{"formula": "the gas-phase reaction Nb(SiMe3)Cl4 → NbCl4 + SiMe3", "xc": "a collision-limit estimate on ωB97M(2)//PBE0-D3(BJ)", "remark": "not checked against measurements", "log10(k∞,max/s⁻¹) at 200 °C": 0.8, "log10(k∞,max/s⁻¹) at 300 °C": 4.0, "log10(k∞,max/s⁻¹) at 400 °C": 6.1}
{"formula": "neutral Na atom interacting with a neutral Co atom in vacuum", "case": "head-on approach along the lowest potential curve found, at the stated c.m. energy", "xc": "scalar-relativistic MP2", "remark": "not checked against measurements", "closest-approach distance at 1000 eV [angstrom]": 0.4174}
{"formula": "one H2O molecule on free-standing monolayer h-BN with a ten-atom hole (two fused rings) whose 8 rim atoms each carry one H", "case": "the relaxed defect's two sides differ, and one is called the upper", "xc": "r2SCAN+rVV10", "remark": "r2SCAN+rVV10 missed its lab check on the few such cases measured; the molecule can also react with the sheet", "adsorption energy (in its physisorption well on the upper side, negative if bound) [eV]": -0.370, "barrier to pass through the sheet from its physisorption well on the upper side [eV]": 0.089}
{"formula": "zinc-blende ZnS(110), with one H2S for each top Zn, a third of them split into SH and H", "case": "band of the S-H stretch of SH2 bonded to Zn (the 6th highest in wavenumber of 6 such; one mode per cell), 1.2 nm² cell", "xc": "r2SCAN+rVV10", "remark": "not checked against measurements", "out-of-plane IR intensity per cell [km/mol]": 0.1}
{"formula": "TiSi2", "sg": "Fddd", "case": "Cl_i migration, between jumps Cl replaces a lattice Si and forces it out, transport along [001], where it is fastest, lattice parameters a, b, c in increasing order", "xc": "RPBE + harmonic transition-state theory on rescaled r2SCAN geometries and vibrations", "remark": "not checked against measurements; most of the impurity would be trapped at vacancies, so a measured diffusivity would be lower", "log₁₀ D (D in m²/s) at 100 °C": -20.8, "log₁₀ D (D in m²/s) at 400 °C": -14.8, "log₁₀ D (D in m²/s) at 800 °C": -12.0, "activation energy for diffusion from the Arrhenius slope at 400 °C [eV]": 0.99, "base-10 logarithm of the Arrhenius prefactor for diffusion in m²/s at 400 °C": -7.3}
{"formula": "gas-phase dissociative electron attachment e⁻ + Mo(NtBu)2(NMe2)2 → Mo(NtBu)(NMe2)2⁻ + NtBu", "xc": "B2GP-PLYP-D3(BJ)//ωB97X-D3(BJ)", "remark": "not checked against measurements", "0 K thermochemical threshold energy [eV]": 4.89}
{"formula": "surface decomposition of CH3C(CH2)OH* to CH3C(CH)OH* + H* on the Al termination of RuAl(100)", "xc": "harmonic transition-state theory on RPBE//rev-vdW-DF2", "log10 of the forward rate constant in s⁻¹ at 200 °C": 0.1, "log10 of the forward rate constant in s⁻¹ at 300 °C": 2.5, "log10 of the forward rate constant in s⁻¹ at 400 °C": 4.3, "log10(k_rev/s⁻¹) at 300 °C, per site at unit coverages": 2.3, "log10 of the reactive uptake coefficient per gas-surface collision at T = 300 °C": -10.9}
{"formula": "α-cristobalite SiO2 (101) with a trimethylsiloxy grafting density of 2.4 nm⁻² and a surface OH density of 2.4 nm⁻²", "case": "Cl atom (bonded to Si of the surface) of reacted Cl2 (split into CH3Cl (with CH3 from the slab, with no bond to the surface) and Cl (on Si)), adsorbed at a surface density of 0.61 × 10¹⁴ per cm²", "xc": "PBEsol ΔSCF on r2SCAN+rVV10 geometries", "remark": "not checked against measurements; one of several forms of this termination; other products may be lower", "Cl 2p3/2 core-level shift with respect to Cl bound to another Cl in gaseous Cl2 [eV]": -3.53}
{"formula": "bare wurtzite ZnO(10-10)", "case": "ordered monolayer of the phosphonic acid C4H11O3P (R-PO(OH)2 → RPO3H* + H*, R = butyl, H* on a surface anion), 1-molecule cell, 2.98 molecules/nm²", "xc": "r2SCAN+rVV10 on rev-vdW-DF2 geometries", "remark": "this kind of calculation missed its lab check; such changes were mostly too negative", "vacuum level shift ΔE_vac on coating, excluding band bending [eV]": -0.43}
{"formula": "low-density non-crystalline InGaZnO4 (mass density 5.24 g/cm³)", "case": "Ga atom (neighbours O at 1.84, 1.85, 1.90 and 1.91 Å; nearest metal Zn at 3.07 Å; 2.88 Å from the defect) at interstitial H (charge +1; as a hydroxyl; nearest metals In at 2.4 Å, In at 2.6 Å, Ga at 2.9 Å, Ga at 3.0 Å and Zn at 3.2 Å)", "xc": "HSE06 ΔSCF on r2SCAN geometries", "remark": "not checked against measurements; a learned potential made the glass; without the cell's charged background, about 0.2 eV higher per unit of positive charge", "XPS chemical shift ΔE_b of the Ga 2p level relative to its mean in the defect-free film [eV]": 0.09}
{"formula": "gas-phase reaction ZnMe(nBu) → ZnHMe + C4H8", "case": "C4H8: 1-butene", "xc": "ωB97M(2)//PBE0-D3(BJ)", "remark": "not checked against measurements", "enthalpy of activation at 298 K (one step) [kJ mol⁻¹]": 181.4}
{"formula": "TiO2:Ge (rutile, 2 Ge_Ti in 8 f.u.)", "case": "one quasi-random realization, no residual stress", "xc": "LDA", "remark": "not checked against measurements", "energy above the phase-separated mixture of 0.75 rutile TiO2 and 0.25 rutile GeO2 [meV per formula unit]": 62.9}
{"formula": "silicon (100) surface, 2×1 dimer reconstruction, with one hydrogen atom on each dimer atom", "case": "reaction Si-H* + Ru(PhEt)(Et-chd) → Si-Ru(Et-chd)(PhEt·H)* (Ru(PhEt)(Et-chd) = (1-ethyl-1,4-cyclohexadiene)(ethylbenzene)ruthenium), 10 Pa gas pressure, 1.18 nm² cell", "xc": "transition-state theory on rev-vdW-DF2//r2SCAN+rVV10", "remark": "this method missed its lab check on sticking probabilities; a higher saddle may lie on the way; a lower path may exist; crowded by its periodic images; the path runs on past a lower product; the product can fall back, so it assumes a further step that takes 1 s; with estimated vibrations", "log10 of the net rate per site in s⁻¹ at 150 °C, ignoring competing reactions": -19.9, "log10 of the net rate per site in s⁻¹ at 250 °C, ignoring competing reactions": -19.4, "log10 of the net rate per site in s⁻¹ at 350 °C, ignoring competing reactions": -19.0, "log10 of the net rate per site in s⁻¹ at 450 °C, ignoring competing reactions": -18.7}
{"formula": "H interstitial in amorphous Ga-Zn-O (Ga:Zn = 5:1)", "case": "number of atoms: 174, sample index: 5, Fermi level: CBM, reference: ½H2", "xc": "HSE06 (relaxed in HSE06)", "remark": "a learned potential made the glass; not checked against measurements", "E_form (q = +1, most stable site) [eV]": -0.13, "E_form at the most stable site (q = -1, hydride only for q = -1) [eV]": 0.01, "minimum formation energy across sites in the -1 charge state (O–H configuration with two electrons trapped nearby) [eV]": -0.19}
{"formula": "neutral C atom interacting with a neutral As atom in vacuum", "case": "head-on approach along the lowest potential curve found, at the stated c.m. energy", "xc": "scalar-relativistic ωB97M-V", "remark": "not checked against measurements", "closest-approach distance at 1000 eV [angstrom]": 0.371, "closest-approach distance at 3000 eV [angstrom]": 0.2262}
{"formula": "bare tungsten(110)", "case": "reaction [C2H5O]* + Ru(tmm)(CO)3 → [C2H5O]Ru(tmm)(CO)2* + CO (Ru(tmm)(CO)3 = tricarbonyl(trimethylenemethane)ruthenium) at a full inhibitor layer of ethanol (bound by EtOH → C2H5O* + ½ H2; 6.7 per nm²), less one molecule per cell,, 10 Pa gas pressure, 1.48 nm² cell", "xc": "transition-state theory on rev-vdW-DF2//r2SCAN+rVV10", "remark": "not checked against measurements; from a constrained structure, not a true saddle; the reference layer relaxed to a lower form; with estimated vibrations", "log10 of the forward rate constant from the adsorbed state (s⁻¹) at 250 °C": -29.3}
{"formula": "gas-phase dissociative ionization e⁻ + AlMe3(C2H4) → AlMe2(C2H4) + CH3⁺ + 2 e⁻", "xc": "CCSD(T)//ωB97X-D3(BJ)", "remark": "not checked against measurements", "0 K thermochemical threshold energy [eV]": 12.55}
{"formula": "Y-doped ZnO (P63mc, 6.25% of Zn sites substituted, 2.6×10²¹ cm⁻³)", "case": "periodic dopants in charge state q = 0, undoped lattice parameters from r2SCAN, w/o SOC", "xc": "HSE06 on r2SCAN geometries", "remark": "this method missed its lab check", "c-axis optical effective mass of the undoped host at the same electron density in the rigid-band approximation [m_e]": 0.538, "basal-plane (⊥ c) electron conductivity mass of the pristine host under equivalent rigid-band n-type doping [m_e]": 0.557}
{"formula": "gas-phase dissociation RhCp(CO)(NCMe) → RhCp(NCMe) + CO", "case": "NCMe: acetonitrile", "xc": "r2SCAN-D4//ωB97X-D3(BJ)", "remark": "not checked against measurements", "ΔE_diss(0 K) [eV]": 2.46}
{"formula": "IrAl", "sg": "Pm-3m", "case": "free-standing [110] nanowire (d = 0.49 nm), Al3Ir3 per period, 6 atoms in total", "xc": "RPBE on rescaled r2SCAN geometries", "remark": "functionals differ widely on its moments; its moments gain little, and may vanish with more k-points", "largest local magnetic moment on any atom [μB]": 0.00}
{"formula": "rutile polymorph of TiO2", "case": "(111) film with in-plane lattice parameters fixed to those of WO2, C2/c symmetry, ideal rutile axes ordered a ≤ b", "xc": "LDA", "remark": "the same calculation in PBEsol on the r2SCAN+rVV10 structure missed its lab check", "clamped-ion permittivity ε_∞,a": 6.35, "ε_∞ along b": 6.35, "c-axis electronic dielectric constant": 8.18}
{"formula": "TiN(111) covered by a complete O layer continuing the N sublattice, with H on one third of the O atoms", "case": "reaction butanal → C4H7O* + H* (by C-H scission), surface cell area 0.93 nm²", "xc": "r2SCAN+rVV10", "d_TS(H–O) of the bond formed in the reaction [angstrom]": 1.11, "d_TS(C–O) of the bond formed in the reaction [angstrom]": 1.50, "d_TS(C–H) of the bond cleaved in the reaction [angstrom]": 1.67, "lower bound on ν_imag of the transition state [cm-1]": 465}
{"formula": "initially bare Si0.5Ge0.5(100), with buckled dimers (p(2×2)), after adsorbing 6.5 F per nm²", "case": "reaction F(g) → F(surface), 1.23 nm² supercell", "xc": "r2SCAN+rVV10", "remark": "this method missed its lab check on metals; a rebuilt layer, which a real surface needn't reach; one random arrangement of the alloy", "mean energy change of the reaction on going from zero to this coverage [eV]": -5.36}
{"formula": "amorphous In-Ga-Zn oxide (In:Ga:Zn = 5:1:6)", "case": "O atom (bonded to 1 In and 3 Zn; 3.10 Å from the defect) at an O vacancy holding one H (charge +1; as H on metal; the missing O was bonded to 2 In and 2 Zn; nearest metals Zn at 2.2 Å, In at 2.2 Å, Zn at 2.6 Å, Zn at 2.6 Å and In at 2.7 Å)", "xc": "r²SCAN", "remark": "such values missed their lab check; a learned potential made the glass", "C_Q (e²qQ/h) of ¹⁷O [MHz]": -2.62, "asymmetry η_Q of the quadrupole coupling tensor": 0.58}